Simulation summary

| Compound | Symmetry | Case | Functional | Remark | Lowest principal value of the saddle's elastic dipole less the ground state's orientation average (positive if it expands the crystal) [eV] | Middle principal value of the saddle's elastic dipole less the ground state's orientation average (positive if it expands the crystal) [eV] | Highest principal value of the saddle's elastic dipole less the ground state's orientation average (positive if it expands the crystal) [eV] |
|---|---|---|---|---|---|---|---|
| bixbyite In2O3 | Ia-3 | Sc migration by the vacancy mechanism, path: the lowest for long-range travel, on In's site, paired with a vacancy of In, charge -3 | DFT (PBEsol) | a rival form or path lies close; not checked against measurements | -3.8 | 0.6 | 8.0 |
| zinc blende boron nitride | - | diffusion of interstitial In, path: the lowest for long-range travel, charge +1 | DFT (PBEsol) | not checked against measurements | -21.5 | 5.8 | 19.8 |
| rhombohedral perovskite lanthanum aluminate | - | diffusion of interstitial Pd, path: the lowest for long-range travel, charge +2 | DFT (PBEsol) | rough, as the host's stress is far from linear; depends on the cell's size; not checked against measurements | -10.3 | 2.5 | 23.0 |
| wurtzite GaN | P63mc | Mo migration by the interstitial mechanism, path: the lowest for long-range travel within one plane, charge +2 | r2SCAN meta-GGA | a rival form or path lies close; the supercell may bias an open shell's anisotropy; not checked against measurements | 0.7 | 3.1 | 14.0 |
| α-quartz GeO2 | P3121 | Mg migration by the interstitial mechanism, path: the lowest for long-range travel along one line, charge +2 | HSE06 hybrid DFT | a rival form or path lies close; not checked against measurements | -2.7 | -0.7 | 4.9 |
| cubic scandium oxide | Ia-3 | vacancy-mediated Fe diffusion on the Sc sublattice, path: the lowest for long-range travel, charge -3 | HSE06 hybrid DFT | a rival form or path lies close; the supercell may bias an open shell's anisotropy; not checked against measurements | -8.9 | -1.4 | 5.4 |
| Ta (tantalum) | Im-3m | vacancy-mediated Ag diffusion on the Ta sublattice, path: the lowest for long-range travel | DFT (PBEsol) | this method missed its lab check | -1.7 | 4.0 | 4.0 |
| wurtzite beryllium oxide | P63mc | diffusion of interstitial Ca, path: the lowest for long-range travel within one plane, charge +2 | DFT (PBEsol) | depends on the cell's size; not checked against measurements | -8.6 | -6.6 | 15.3 |